First-principles data

When cubic perovskite CaCoO3 is calculated with PET-OMat-S (machine-learned potential), the volume is 10.8 Å3/atom.
We ran DFT-PBE on monoclinic ordered Hf0.5Zr0.5O2 (P2_1) (biaxial ε_∥ = -1.6%, (100) plane) (remark: doubtful) and found that its m_h* (harmonic average over directions) is 2.422 m_0.
We ran DFT-PBE on Zr9V4Ni (P63/mmc) and found that its volume is 19.5 Å3/atom.
When monoclinic AlN4Sc2Y (C2) (biaxial ε_∥ = -1.5%, (100) plane) is calculated with PET-MAD-S 1.6 (machine-learned potential), the volume is 11.2 Å3/atom.